Computed values

crystal, symmetry, functional, result
Ti-Ta-Zn compound Ti2TaZn6, #191, r2SCAN, ρλ along the worst axis 34.8 ×10⁻¹⁶ Ω m²
Bi1 Cr2 O8 Sb1, #65, HSE06, theoretical smallest direct gap 1.90 eV; theoretical band gap with SOC 1.93 eV
sodium manganese gallium oxide (Na2MnGa2O6), #12, r2SCAN+U shifted to the HSE06 gap, refractive index n for 589 nm light polarised normal to (001) 1.86; index of refraction for a-polarized light (589 nm) 2.06; RI at 589 nm (along b) 2.08
rubidium thallium mercury chloride (RbTlHgCl4), #11, r2SCAN+rVV10, energy above the convex hull 47 meV atom⁻¹; cohesive energy 2.66 eV/atom; theoretical density 4.90 g cm⁻³; formation energy with SOC -1.327 eV/atom
Mn3Ni9Ga4, P4/mmm, r2SCAN, net spin moment 1.0 μ_B/atom
Hf2ZrZn9, R-3m, r2SCAN, modulus of elasticity in shear 61.9 GPa; modulus of elasticity in tension 158 GPa; Poisson's ratio ν 0.28; theoretical density 9.15 g cm⁻³; inverse volume compressibility 119 GPa; elastic anisotropy (universal index) 0.11
silver copper magnesium fluoride (Ag2CuMgF6), #14, r2SCAN shifted to the HSE06 gap, "RI at 589 nm (along b) 1.59; RI at 589 nm (vibration direction 21° from a) 1.59; refractive index (589 nm, 16° from c) 1.62"
Ba-In-Sn compound Ba3In2Sn3, #63, r2SCAN, D(EF) 0.23 per eV per atom